formula & space group & system & theory & remark & EA [eV] \\
\hline
Ir1 Sb1 Te1 & Pca2$_1$, #29 & (100) surface plane, 12.8 Å film & DFT (LDA) & - & 4.88 \\
ordered Ga$_{0.2}$Al$_{0.8}$Sb & Imm2, #44 & (100) surface plane, 8.7 Å film & DFT-r2SCAN & - & 4.05 \\
Br2 Ge1 I2 Pb1 & P2/m, #10 & nanosheet, 3 layers & rVV10 & - & 4.48 \\
SiO2 & - & (0001) film, about 7 Å thick, with Se for the outermost O & DFT-r2SCAN & - & 3.96 \\
BaCa2S3 & P-3m1 & (11-20) surface, 4.1 Å film & PBE+D4 & - & 1.82 \\
Mg1 Se1 Te2 Zn2 & Imm2, #44 & (100) surface plane, 6.4 Å film & PBE+D4 & - & 3.44 \\
cubic diamond (carbon) & - & (111) surface plane, 16.4 Å film, hydrogen-capped & rSCAN & - & 0.59 \\
S1 Se1 Sn1 & P6$_3$mc, #186 & nanosheet, 1 layer & LDA+SOC & doubtful & 5.67 \\